Within AM05, Bi2RuTiO6 [C2/m, monoclinic] is found to have a N(E) within ~0.2 eV of EF of 0.353 states/eV per atom.

AgCuF3 [Pm-3m, cubic] was studied in LDA (VWN), where its N(E) within ~0.2 eV of EF equals 0.325 states/eV per atom.

Ru3CuAl4 [Pmmm, orthorhombic] was studied in AM05, where its N(E) within ~0.2 eV of EF equals 0.255 states/eV per atom.

Ta3B4 [Immm, orthorhombic] (under +3% shear between [100] and [001]) was studied in DFT (PBEsol), where its N(E) within ~0.2 eV of EF equals 0.258 states/eV per atom, its energy relative to the unstrained structure equals 6.135 meV atom⁻¹ and its τ equals 6.376 GPa.

Within r2SCAN meta-GGA, Y4Sb3Bi [Cmmm, orthorhombic] is found to have a N(E) within ~0.2 eV of EF of 0.108 states/eV per atom.

Within DFT-LDA, Ti2V2CN3 [Cmmm] is found to have a N(E) within ~0.2 eV of EF of 0.518 states/eV per atom.

Sr2Pt4AgSb3 [P-4m2, tetragonal] ([001] axis strained by -4.5%, remaining dimensions unchanged) was studied in rVV10 (remark: doubtful), where its N(E) within ~0.2 eV of EF equals 0.368 states/eV per atom.

Hf3Sn [Pm-3m, cubic] was studied in WC, where its N(E) within ~0.2 eV of EF equals 0.938 states/eV per atom and its average band velocity magnitude at EF equals 3.123 10⁵ m/s.

Within HSE03, Rh5TlAl4 [P4/mmm, tetragonal] (under +3.6% shear between [100] and [001]) is found to have a N(E) within ~0.2 eV of EF of 0.222 states/eV per atom, an energy relative to the unstrained structure of 2.981 meV atom⁻¹ and a τ of 1.873 GPa.

Within DFT (PBEsol), Fr3RbNa2BiAs [P3m1] (on the lattice of Cs3RbNa2BiAs) is found to have a N(E) within ~0.2 eV of EF of 0.430 states/eV per atom.

Within DFT (PBEsol), BaRu2Ga5 [Immm, orthorhombic] is found to have a N(E) within ~0.2 eV of EF of 0.601 states/eV per atom, a shear modulus (VRH average) of 28.98 GPa, a Young's modulus (Voigt–Reuss–Hill average) of 74.08 GPa, a νH of 0.278, a speed of sound (longitudinal, polycrystalline) of 3.552 km/s and a S-wave velocity of the polycrystalline material of 1.970 km/s.

Within SCAN+rVV10, Pt7Al [Fm-3m, cubic] (remark: doubtful: the average over energy may be far from the value at the Fermi level itself, and can even change the other way) is found to have a N(E) within ~0.2 eV of EF of 1.003 states/eV per atom.